cadmium indium selenide (I4̄2m) / AMSET without the carriers' screening of phonons (r2SCAN's bands fitted to HSE06's, with spin-orbit coupling) / mobility of electrons at 600 K by AMSET: 112 cm²/(V s) / peak power factor with electrons at 600 K by AMSET: 3.9 μW/(cm K²) / Seebeck coefficient with 10¹⁹ electrons per cm³ at 600 K by AMSET: -164 μV/K / peak figure of merit with electrons at 600 K for an assumed lattice: 0.20 / mobility of electrons at 600 K by AMSET along the second-best axis: 114 cm²/(V s) / rate at which polar phonons scatter electrons in the pure crystal at 600 K: 91.2 per ps
BaTeS3 (Pnma) / AMSET without the carriers' screening of phonons (r2SCAN's bands fitted to HSE06's, with spin-orbit coupling) / mobility of electrons at 600 K by AMSET: 2 cm²/(V s) / peak power factor with electrons at 600 K by AMSET: 2.4 μW/(cm K²) / Seebeck coefficient with 10¹⁹ electrons per cm³ at 600 K by AMSET: -460 μV/K / peak figure of merit with electrons at 600 K for an assumed lattice: 0.13 / mobility of electrons at 600 K by AMSET along the second-best axis: 2 cm²/(V s) / rate at which polar phonons scatter electrons in the pure crystal at 600 K: 613.7 per ps
tin selenide (Pnma) / AMSET without the carriers' screening of phonons (r2SCAN's bands fitted to HSE06's, with spin-orbit coupling) / mobility of electrons at 600 K by AMSET: 136 cm²/(V s) / Seebeck coefficient with 10¹⁹ electrons per cm³ at 600 K by AMSET: -281 μV/K / mobility of electrons at 600 K by AMSET along the second-best axis: 123 cm²/(V s) / rate at which polar phonons scatter electrons in the pure crystal at 600 K: 67.0 per ps / share of polar phonons in the pure crystal's scattering of electrons at 600 K: 90 % / conductivity with 10¹⁹ electrons per cm³ at 600 K by AMSET: 194 S/cm
Cu2BeSiS4 (I-42m) / AMSET without the carriers' screening of phonons (r2SCAN's bands fitted to HSE06's, with spin-orbit coupling) / mobility of electrons at 600 K by AMSET: 36 cm²/(V s) / peak power factor with electrons at 600 K by AMSET: 27.9 μW/(cm K²) / Seebeck coefficient with 10¹⁹ electrons per cm³ at 600 K by AMSET: -447 μV/K / peak figure of merit with electrons at 600 K for an assumed lattice: 0.85 / mobility of electrons at 600 K by AMSET along the second-best axis: 49 cm²/(V s) / rate at which polar phonons scatter electrons in the pure crystal at 600 K: 65.4 per ps
MgZn₄Se₅ (P3m1) / AMSET without the carriers' screening of phonons (r2SCAN's bands fitted to HSE06's, with spin-orbit coupling) / mobility of electrons at 600 K by AMSET: 117 cm²/(V s) / peak power factor with electrons at 600 K by AMSET: 3.0 μW/(cm K²) / Seebeck coefficient with 10¹⁹ electrons per cm³ at 600 K by AMSET: -152 μV/K / peak figure of merit with electrons at 600 K for an assumed lattice: 0.16 / mobility of electrons at 600 K by AMSET along the second-best axis: 123 cm²/(V s) / rate at which polar phonons scatter electrons in the pure crystal at 600 K: 84.8 per ps
Li2Tl2GeTe4 (Fmm2) / AMSET without the carriers' screening of phonons (r2SCAN's bands fitted to HSE06's, with spin-orbit coupling) / mobility of electrons at 600 K by AMSET: 11 cm²/(V s) / peak power factor with electrons at 600 K by AMSET: 6.1 μW/(cm K²) / Seebeck coefficient with 10¹⁹ electrons per cm³ at 600 K by AMSET: -367 μV/K / peak figure of merit with electrons at 600 K for an assumed lattice: 0.28 / mobility of electrons at 600 K by AMSET along the second-best axis: 9 cm²/(V s) / rate at which polar phonons scatter electrons in the pure crystal at 600 K: 274.7 per ps
Cd₃BeTe₄ (P4̄3m) / AMSET without the carriers' screening of phonons (r2SCAN's bands fitted to HSE06's, with spin-orbit coupling) / mobility of electrons at 600 K by AMSET: 171 cm²/(V s) / Seebeck coefficient with 10¹⁹ electrons per cm³ at 600 K by AMSET: -153 μV/K / mobility of electrons at 600 K by AMSET along the second-best axis: 171 cm²/(V s) / rate at which polar phonons scatter electrons in the pure crystal at 600 K: 65.5 per ps / share of polar phonons in the pure crystal's scattering of electrons at 600 K: 95 % / conductivity with 10¹⁹ electrons per cm³ at 600 K by AMSET: 202 S/cm
CaIn₂P₂ (P6₃/mmc) / AMSET without the carriers' screening of phonons (r2SCAN's bands fitted to HSE06's, with spin-orbit coupling) / mobility of electrons at 600 K by AMSET: 72 cm²/(V s) / peak power factor with electrons at 600 K by AMSET: 35.2 μW/(cm K²) / Seebeck coefficient with 10¹⁹ electrons per cm³ at 600 K by AMSET: -331 μV/K / peak figure of merit with electrons at 600 K for an assumed lattice: 0.72 / mobility of electrons at 600 K by AMSET along the second-best axis: 65 cm²/(V s) / rate at which polar phonons scatter electrons in the pure crystal at 600 K: 71.0 per ps